Simulation summary

Boltzmann equation in r2SCAN+rVV10 predicts that orthorhombic GaSiAs (Imm2) has a fraction of the phonon thermal conductivity carried by interband tunneling at 300 K (r2SCAN BTE) of 0.20 %, a max-to-min anisotropy ratio of the phonon thermal conductivity at 300 K from r²SCAN BTE calculations of 1.27, a lattice thermal conductivity along the least conductive direction at 300 K (BTE, r2SCAN) of 31.62 W/m·K, a mean phonon Γ/ω at 300 K (r2SCAN BTE) of 0.41 % and an average κ_lat (r2SCAN+vdW, 300 K) of 34.8 W/m·K.
Boltzmann equation in r2SCAN+rVV10 predicts that tetragonal AgMg2GaTe4 (I-42m) has a fraction of the phonon thermal conductivity carried by interband tunneling at 300 K (r2SCAN BTE) of 2.88 %, a κ_lat anisotropy (most conductive over least conductive direction) at T = 300 K in r2SCAN with a dispersion correction of 1.04, a minimum over directions of the lattice thermal conductivity (LTC) at 300 K using r²SCAN with a dispersion correction of 2.49 W/m·K, a r2SCAN+vdW average phonon linewidth-to-frequency ratio at 300 K of 1.5 % and an average lattice thermal conductivity at 300 K from the Boltzmann transport equation with r2SCAN of 2.55 W/m·K.